Computed values

* HfPd$_4$Zn$_5$ (P4/mmm): MACE-MPA-0 (machine-learned potential) E$_f$ -0.49 eV/atom
* Ti$_5$Pt$_5$Ge$_2$Si$_3$ (Imm2): r2SCAN meta-GGA E$_f$ -1.03 eV/atom
* Zr$_5$TaRu$_8$Ga$_2$ (P2/m): DFT (PBEsol) E$_f$ -0.61 eV/atom
* ScZr$_2$N$_3$ (P$\bar{3}$m1): TM (remark: doubtful: it includes the strain energy of another functional's geometry) E$_f$ -1.95 eV/atom
* WRuNi$_2$ (I4/mmm): optPBE-vdW (remark: doubtful: it includes the strain energy of another functional's geometry) E$_f$ -0.01 eV/atom
* Ta$_3$Nb$_3$W (Cm): BEEF-vdW (remark: doubtful: it includes the strain energy of another functional's geometry) E$_f$ -0.01 eV/atom
* Ba$_4$Cd$_4$P$_4$Br$_3$Cl (R3m): rev-vdW-DF2 E$_f$ -1.18 eV/atom
* Nb$_2$TiSe$_6$ (C2/m), isolated sheet, 1-layer-thick film: HSE06+D3(BJ) (remark: doubtful: it includes the strain energy of another functional's geometry) E$_f$ -0.84 eV/atom
* VCr$_5$Mo (P2$_1$/m): DFT (PBEsol) E$_f$ -0.01 eV/atom
* Ag6InAl (R-3): r2SCAN meta-GGA E$_f$ 0.01 eV/atom
* HfAu$_2$Zn (Fm$\bar{3}$m): WC (remark: doubtful: it includes the strain energy of another functional's geometry) E$_f$ -0.47 eV/atom
* Zn5In2Te4Se4 (C2): HSE06 hybrid DFT E$_f$ -0.66 eV/atom
* HfZrCl4Br4 (P2): DFT-LDA (remark: doubtful: it includes the strain energy of another functional's geometry) E$_f$ -1.88 eV/atom
* NbPdSi (Pnma): r2SCAN meta-GGA E$_f$ -0.72 eV/atom
* Cu$_8$Sb (I4/mmm): r2SCAN+SOC E$_f$ 0.07 eV/atom
* Y$_6$MoO$_{12}$ (R$\bar{3}$): vdW-DF-cx (remark: doubtful: it includes the strain energy of another functional's geometry) E$_f$ -3.63 eV/atom
* Co$_2$RhNiAgAl$_5$ (Amm2): DFT-LDA (remark: doubtful: it includes the strain energy of another functional's geometry) E$_f$ -0.59 eV/atom
* RuNi$_2$Ga$_3$ (P4/mmm): r2SCAN meta-GGA E$_f$ -0.37 eV/atom
* NiAu (P4/nmm): MACE-MPA-0 (machine-learned potential) E$_f$ 0.08 eV/atom
* Zn$_3$S$_2$Te (Imm2): r2SCAN+SOC E$_f$ -0.81 eV/atom
* In$_3$Ga$_2$As$_5$ (C2): DFT (PBEsol) E$_f$ -0.24 eV/atom
* CdZnS$_2$ (Cm): r2SCAN+D4 E$_f$ -0.94 eV/atom
* zeta-Cu$_{10}$Sn$_3$ (P6$_3$/m): SevenNet-l3i5 (machine-learned potential) E$_f$ 0.01 eV/atom
* Ga$_8$Al$_3$ (C2/m): TM (remark: doubtful: it includes the strain energy of another functional's geometry) E$_f$ 0.01 eV/atom